DFT results

Q: What does PBEsol give for diffusion of the As interstitial or interstitialcy along the Σ7 (321)[-111] symmetric tilt grain boundary in diamond-cubic Si (charge 0) (remark: not checked against measurements)?
A: The diffusion barrier along [-111] is 1.77 eV, the diffusion barrier along [1-45] is 1.77 eV, the excess migration barrier over bulk for the easiest direction is 1.53 eV and the migration barrier in the easiest direction minus the bulk's, plus the segregation energy is -1.30 eV.

Q: What does optB88-vdW//rev-vdW-DF2 give for the reaction MoCp(CO)2(NO)(g) + 2/3 CH3CH2OH(g) → Mo(s) + 5/6 CpH(g) + 1/6 CH2CHCCH(g) + 2/3 CH3CHO(g) + 3/2 CO2(g) + 2/3 HCN(g) + 1/6 N2(g) (remark: this method missed its lab check, putting depositions too far uphill)?
A: The ZPE-uncorrected reaction energy (electronic energies only) is 0.38 eV, the Gibbs free energy change at 200 °C for gaseous reactants and products each at 1 bar is -1.35 eV, the Gibbs free energy change at 300 °C for gaseous reactants and products each at 1 bar is -1.67 eV and the Gibbs free energy change at 400 °C for gaseous reactants and products each at 1 bar is -2.00 eV.